1. Ga3AlSbAs3 (space group Pmm2): DFT (PBEsol) (remark: doubtful: the gap is so narrow that the bands may be inverted) hole conductivity effective mass (directional harmonic mean) 0.068 m_e
2. Ba$_2$ScTaO$_6$ (space group I4/mmm), cell parameters taken from Ba$_2$YTaO$_6$: hybrid DFT (HSE06) softest optical mode frequency at q = 0 (negative if unstable) 64.78 cm⁻¹
3. SrZn$_5$ (space group P6/mmm): hybrid DFT (HSE06) electronic density of states near the Fermi level (within about 0.4 eV) 0.325 states/eV per atom
4. TlCdInI$_6$ (space group P312): hybrid DFT (HSE06) density ρ 5.040 g/cc, average nearest-neighbor distance 3.009 Å, length of lattice vector a 7.638 Å, lattice constant c 7.781 Å, average nearest-neighbor distance around I (CN = 2) 2.967 Å